First-principles data

| compound | space group | theory | remark | E_f [eV atom⁻¹] |
|---|---|---|---|---|
| WSnS4 | Pmmn | rVV10 | - | -0.42 |
| Cu₈SiGe₃ | I4mm | HSE06 hybrid DFT | doubtful: it includes the strain energy of another functional's geometry | 0.07 |
| Ta4W2Mo3 | P-3m1 | SevenNet-l3i5 (machine-learned potential) | - | -0.18 |
| In₃CuPt₂La₃ | P-62m | DFT (PBEsol) | - | -0.81 |
| Ni₃FeB₂ | Fmm2 | r2SCAN+rVV10 | doubtful: it includes the strain energy of another functional's geometry | -0.24 |
| AlTiLaGe₂ | I-4m2 | r2SCAN meta-GGA | - | -0.68 |
| trivanadium tetrasulfide | C2/m | TM | doubtful: it includes the strain energy of another functional's geometry | -1.14 |
| Ga₃AlMg₁₀Ca₂ | C2 | DFT (PBEsol) | - | -0.15 |